First-principles data

Formula; Symmetry; Case; Method; Remark; Result
breakdown of Mo(CH2CHCHCH2)3* into Mo(CH2CHCHCH2)2* and CH2CHCHCH2* on an Mo(110) surface carrying a preadsorbed H layer of 11.4 atoms per nm²; -; slab cell with a surface area of 1.75 nm²; harmonic transition-state theory on r²SCAN+rVV10//rev-vdW-DF2; "the same calculation in rev-vdW-DF2 missed its lab check on clean surfaces' barriers; the barrier may be far too high, as the path may not begin at the reactant's lowest pose; may be too fast, as any rise to the separated fragments isn't counted"; "lg(k_fwd/s⁻¹) at 200 °C -3.2; lg(k_fwd/s⁻¹) at 300 °C -0.2; lg(k_fwd/s⁻¹) at 400 °C 1.9; base-10 logarithm of the reaction probability per incident gas molecule at 300 °C, if not blocked by the layer 0.0"
a-In2O3; -; In atom (bonded to 6 O at 2.04 to 2.53 Å), melt-quench model no. 6, without defects; r²SCAN; "such values missed their lab check, which had only other elements; a learned potential made the glass; the sign means little, as η is near 1"; "indium-115 quadrupolar coupling C_Q 209 MHz; η (EFG) 0.93"
CHCCHCHCHC adsorbed on the NiSi (010) facet terminated by nickel and silicon (b axis shortest, c axis longest); -; -; optB88-vdW//rev-vdW-DF2; "the same calculation in rev-vdW-DF2 missed its lab check; the surface itself rearranges"; formation energy with CH4(g) and H2(g) as reference states 6.01 eV
AlMo3; #223; Y atom occupying a Mo lattice site, chemical potentials bounded by the elemental phases or spontaneous vacancy formation, competing compounds not considered; optB86b-vdW on r²SCAN geometries; not checked against measurements; "Y impurity formation energy in the Mo-rich limit, referenced to bulk Y 1.89 eV; Y impurity formation energy in the Al-rich limit, referenced to bulk Y 1.59 eV"
reaction CH2C(O)O* + O* → CHC(O)O* + OH* on the Ir(100) surface; -; -; rev-vdW-DF2; -; "C-H bond length in the transition state (breaking bond) 1.51 Å; d(H–O) at the transition state for the incipient bond 1.17 Å; rigid-slab imaginary frequency at the first-order saddle point, given as a positive number 1296 1/cm; net charge on the adsorbate at the saddle point (Bader partitioning) -1.38 e; ZPE difference between transition state and initial state -0.16 eV"
a single Sn adatom on W(110); -; -; RPBE; the same calculation in r2SCAN+rVV10 missed its lab check on barriers; surface migration energy by the hopping mechanism, easiest direction 0.396 eV
α-cristobalite SiO2(101) with a single-silanol surface concentration of 4.9 × 10¹⁴ cm⁻²; -; "reaction O-InMe(dmp)* + H2O → O-In(OH)(dmp)* + CH4 (co-reactant's ligand exchange; following O-H* + InMe2(dmp) → O-InMe(dmp)* + CH4; the grafted In is bonded to one O of the surface; dmp = 3-dimethylaminopropyl), A_cell = 1.63 nm²"; transition-state theory on HSE06-D3(BJ)//r²SCAN+rVV10; r2SCAN+rVV10 missed its lab check on barriers; "log10(k/s⁻¹) from the adsorbed state at 300 °C 1.1; log10(k/s⁻¹) from the adsorbed state at 400 °C 2.7"
SiH2I2/Mo5Si3(110) (Si-terminated); -; -; rev-vdW-DF2; some starts fell apart, so it may be short-lived; "adsorption-induced change in zero-point energy -0.01 eV; net charge of the adsorbed species by Bader analysis -0.45 e; Δφ on adsorption at 1.01 nm² per adsorbate -0.56 eV; harmonic ν_max of the adsorbate 2110 1/cm"
amorphous SiOₓ with x = 1.5 (modelled as Si44O66); -; reaction Si-O + HCl → Si-Cl + H-O of one molecule with one Si-O bond, at one 1.63 Å bond picked as typical, with the attacked Si bonded to 4 O, and the leaving O to 2 Si at an angle of 156° to the bond, at the transition state; r²SCAN+rVV10; the glass is a bond-switching model; "magnitude of the imaginary frequency with all other glass atoms fixed 97 1/cm; internuclear distance r between the attacked silicon and the leaving oxygen 1.95 Å; d(Si–Cl) between the attacked atom and the Cl from the molecule 2.40 Å; d(Cl_molecule–H_transferred) 1.99 Å; distance between the leaving-group oxygen and the transferring hydrogen 1.00 Å"
adsorbate-free AlN(10-10); -; ordered monolayer of the phosphonic acid C10H6F17O3P (R-PO(OH)2 → RPO3H* + H*, R = 1H,1H,2H,2H-perfluorodecyl, H* on a surface anion), molecules packed at 2.16 per nm², 1 to a cell; rev-vdW-DF2; "not checked against measurements; protons moved, so the layer isn't quite the equation's product"; "SAM formation energy per molecule vs the unfunctionalized surface and gas-phase precursor (negative if exothermic) -7.17 eV; grafting energy per unit area from the vapour onto the ungrafted surface (negative = favourable) -15.5 eV/nm²"
cubic SeZn; -; Al atom occupying a Zn lattice site adjacent to a H interstitial, charge 0, atom: Se with 1 Al at 2.44 Å and 3 Zn at 2.46 to 2.48 Å, 2.4 Å from the defect; HSE06 ΔSCF on r²SCAN geometries; such values missed their lab check, which had only other elements; Se 3d core-level binding energy shift from the defect-free crystal 0.09 eV
surface reaction cyclo[CH(SiCl3)CHCHCHCH]* -> cyclo[CH(SiCl2)CHCHCHCH]* + Cl* on the (110) face of tetragonal MoSi2, Mo/Si-terminated; -; -; rev-vdW-DF2; not checked against measurements; reaction energy at infinite separation of the adsorbed species -1.52 eV